First-principles data

tin disulfide (SnS<sub>2</sub>) (space group P4<sub>2</sub>/mnm) / PET-OMAD-S (machine-learned potential) / E<sub>form</sub>: -0.26 eV per atom [experiment: SnS2 (P-3m1): formation enthalpy -36.7 kcal/mol (298 K)]
SrZn<sub>2</sub> (space group Imma), lattice fixed to that of LaZn<sub>2</sub> / SCAN / electronic density of states near the Fermi level (within about 0.4 eV): 0.521 states/eV per atom